DFT results

When CH3B3O3 in I212121 is calculated with DFT (PBE), the volume per atom is 20.2 Å3/atom.
When LuIrC in P2₁3 is calculated with DFT (PBE), the heat of formation is -0.41 eV per atom.
When RbAlTiO₄ in P2₁/m is calculated with r²SCAN+rVV10, the ρ is 3.88 g/cm³ and the atomisation energy per atom is 6.03 eV per atom.
When NaMoO₂ in R3̄m is calculated with r²SCAN+U, the volume per atom is 11.7 Å3/atom.